compound	space group	system	method	result
potassium lithium aluminum fluoride (KLi₂AlF₆)	P312	-	DFT-r2SCAN	magnetic moment 0.00 μB per atom
cesium lead manganese fluoride (Cs₂PbMnF₆)	Fm-3m	-	r2SCANh	largest atomic moment 4.26 μB; magnetisation 0.00 T
Cs2PtAs2	P21/c	-	DFT-r2SCAN	volume 33.0 Å³ per atom
lithium bismuth selenide (LiBiSe₂)	Fd-3m	-	HSEsol	calculated least direct gap 2.21 eV; calculated band gap with spin-orbit coupling 1.33 eV; density 6.64 g/cm³; energy above competing phases -21 meV/atom
LiCa4	R-3m	-	r2SCAN+rVV10	density 1.43 g/cm³; energy above competing phases 57 meV/atom; cohesive energy 2.05 eV/atom; states at Fermi level 1.23 per eV per atom
CsLiCd3O4	Pm	no spin	DFT-r2SCAN	calculated least direct gap 1.13 eV
lithium iron sulfide (Li₂FeS₂)	P3m1	-	DFT-r2SCAN	formation energy -1.06 eV per atom
Pb₅S₄I₂	R-3m	-	rev-vdW-DF2	magnetic moment 0.00 μB per atom